Simulation summary

Within CCSD(T)//ωB97X-D3(BJ), the gas-phase dissociative electron attachment e⁻ + C2F5CH=CH2 → CH2CHCF2 + CF3⁻ (parent molecule: 3,3,4,4,4-pentafluoro-1-butene) (remark: not checked against measurements) is found to have a thermochemical threshold Eth(0 K) of 1.92 eV.
the gas-phase dissociative electron attachment e⁻ + BMe2(hfac) → BMe(hfac)⁻ + CH3 (hfac: hexafluoroacetylacetonato) was studied in PBE0-D3(BJ)//ωB97X-D3(BJ) (remark: not checked against measurements), where its thermochemical threshold Eth(0 K) equals -0.11 eV.
Within r2SCAN-D4//ωB97X-D3(BJ), the gas-phase dissociative ionization e⁻ + CoF(iPr-amd) → Co(iPr-amd)⁺ + F + 2 e⁻ (iPr-amd: N,N'-diisopropylacetamidinato) (remark: not checked against measurements) is found to have a thermochemical threshold Eth(0 K) of 11.39 eV.
the gas-phase dissociative ionization e⁻ + Cr(CO)4(NCMe) → Cr(CO)4⁺ + MeCN + 2 e⁻ (NCMe: acetonitrile) was studied in PBE0-D3(BJ)//ωB97X-D3(BJ) (remark: not checked against measurements; a ground state's spin is unsure), where its thermochemical threshold Eth(0 K) equals 8.34 eV.
the gas-phase dissociative electron attachment e⁻ + Sb(OH)(OiPr)2 → Sb(OH)(OiPr) + OiPr⁻ was studied in r2SCAN-D4//ωB97X-D3(BJ) (remark: not checked against measurements), where its thermochemical threshold Eth(0 K) equals 1.54 eV.
Within r2SCAN-D4//ωB97X-D3(BJ), the gas-phase dissociative ionization e⁻ + SeCl(NHtBu) → SeCl + NHtBu⁺ (rearranged) + 2 e⁻ (remark: not checked against measurements) is found to have a thermochemical threshold Eth(0 K) of 7.46 eV.
Within r2SCAN-D4//ωB97X-D3(BJ), the gas-phase dissociative ionization e⁻ + Co(CO)(NO)(NMe3) → Co(CO)(NMe3)⁺ + NO + 2 e⁻ (remark: not checked against measurements; the double hybrid and the other functionals disagree) is found to have a thermochemical threshold Eth(0 K) of 8.29 eV.
the gas-phase ion-pair formation e⁻ + Cu(acac)(thf) → Cu(acac)⁻ + THF⁺ + e⁻ (acac: acetylacetonato, thf: tetrahydrofuran) was studied in B2GP-PLYP-D3(BJ)//ωB97X-D3(BJ) (remark: not checked against measurements), where its thermochemical threshold Eth(0 K) equals 10.01 eV.
Within B2GP-PLYP-D3(BJ)//ωB97X-D3(BJ), the gas-phase dissociative electron attachment e⁻ + Cu(nacnac)(PF3) → Cu(PF3)⁻ + nacnac (nacnac: N,N'-dimethyl-2,4-pentanediiminato) (remark: not checked against measurements; spin-contaminated) is found to have a thermochemical threshold Eth(0 K) of 3.65 eV.
Within ωB97M-V//ωB97X-D3(BJ), the gas-phase dissociative electron attachment e⁻ + MgCp(SiH3) → MgCp + SiH3⁻ (remark: not checked against measurements) is found to have a thermochemical threshold Eth(0 K) of 1.29 eV.
Within PBE0-D3(BJ)//ωB97X-D3(BJ), the gas-phase dissociative electron attachment e⁻ + BCl2(hmds) → BCl(hmds) + Cl⁻ (hmds: bis(trimethylsilyl)amido) (remark: not checked against measurements) is found to have a thermochemical threshold Eth(0 K) of 1.34 eV.
Within ωB97M-V//ωB97X-D3(BJ), the gas-phase dissociative electron attachment e⁻ + CoCp(C2Me2)(CO) → Co(C2Me2)(CO)⁻ + Cp (C2Me2: 2-butyne) (remark: not checked against measurements; the double hybrid and the other functionals disagree; a ground state's spin is unsure) is found to have a thermochemical threshold Eth(0 K) of 2.32 eV.